Calculated properties

1. K2O2 (P-62m, #189): hybrid DFT (HSE06) calculated min. direct gap 4.16 eV
2. LiAlI4 (I-4): hybrid DFT (HSE06) calculated min. direct gap 4.68 eV
3. In2RaO4 (Fd-3m, #227): DFT (r2SCAN) calculated min. direct gap 2.02 eV
4. WS4 (C2, #5): hybrid DFT (HSE06) calculated min. direct gap 1.87 eV
5. TiRb2O3 (Cmce, #64): hybrid DFT (HSE06) calculated min. direct gap 5.68 eV
6. RbClF2 (I4/mcm, #140): hybrid DFT (HSE06) calculated min. direct gap 5.24 eV
7. In2TiO5 (C2): optB86b-vdW calculated min. direct gap 2.08 eV
8. MgInCl3 (Pm-3m): hybrid DFT (HSE06) calculated min. direct gap 4.35 eV
9. SnHg2Se4 (Pc, #7): hybrid DFT (HSE06) calculated min. direct gap 1.13 eV, crystallographic density Dx 6.73 g cm⁻³, decomposition energy (negative if stable) 0 meV/atom; vs experiment: SnHg2Se4 (thiogallate (defect chalcopyrite), I-4): density 7.13 g/cm³ (calculated from lattice parameters, X-ray)
10. KScTe2 (R-3m): hybrid DFT (HSE06) calculated min. direct gap 2.25 eV, calculated Eg^SOC 1.29 eV
11. TiPbO3 (Cmcm, #63): hybrid DFT (HSE06) calculated min. direct gap 4.49 eV, crystallographic density Dx 6.52 g cm⁻³, decomposition energy (negative if stable) 160 meV/atom; vs experiment: TiPbO3 (tetragonal perovskite, P4mm): density 7.97 g/cm³
12. Y2Se3Br (C2/m, #12): hybrid DFT (HSE06) calculated min. direct gap 2.19 eV